{"compound": "ordered Ga1.5Al0.5NAs", "space_group": "Cm, #8", "system": "neutral arsenic on the gallium site (site 2 of 3), 32 atoms per supercell", "method": "r²SCAN", "remark": "doubtful: the result may have an error that comes from the set-up or the analysis", "average displacement of first-nearest-neighbor atoms away from the defect site [Å]": 0.390}
{"compound": "Al2Ga3InN6", "space_group": "C2, #5", "method": "PET-OMAD-S (machine-learned potential)", "enthalpy of formation [eV atom⁻¹]": -0.78}
{"compound": "NbTa2Hf3C6", "space_group": "P-1, #2", "system": "neutral hafnium-site vacancy (site 1 of 2), 24 atoms per supercell", "method": "HSE", "average DOS within approximately ±0.4 eV of the Fermi level [states/eV per atom]": 0.156}
{"compound": "AlCu3S4", "space_group": "I-42m, #121", "system": "neutral aluminum on the copper site (site 1 of 2), 40 atoms per supercell", "method": "GGA-PBEsol", "average DOS within approximately ±0.4 eV of the Fermi level [states/eV per atom]": 0.550}
{"compound": "geikielite (TiMgO3)", "space_group": "R-3, #148", "system": "(10-11) surface, d_slab = 8.3 Å", "method": "GGA-PBEsol", "VBM depth below vacuum [eV]": 6.16}
{"compound": "ordered GaTe0.5S0.5", "space_group": "C2/m, #12", "method": "rVV10", "enthalpy of formation [eV atom⁻¹]": -0.50}
{"compound": "In2Cu9Mg", "space_group": "C2/m, #12", "system": "neutral copper-site vacancy (site 1 of 3), 36 atoms per supercell", "method": "GGA-PBEsol", "average DOS within approximately ±0.4 eV of the Fermi level [states/eV per atom]": 0.378}
{"compound": "Mo3NbTi2", "space_group": "C2, #5", "system": "chromium incorporated on the molybdenum sublattice (next to 6 Mo, 4 Nb and 4 Ti), 1 of 12 replaced", "method": "SevenNet-0 (machine-learned potential)", "substitution energy [eV]": 0.58}